Calculated properties

With optB88-vdW, we obtain for the (11-20) surface plane of Ag2Al7 (space group P-31m) (film thickness 5.1 Å) (remark: doubtful: it includes the strain energy of another functional's geometry) a surface energy of 0.9 J/m2.
With LDA, we obtain for the (110) surface plane of Sr3BeN2O (space group P4/mmm) (film thickness 13.2 Å) a calculated band gap of 0.9 eV.